Simulation summary

LDA predicts that Rb3RhF6 (space group R-3) has a heat of formation of -2.54 eV per atom.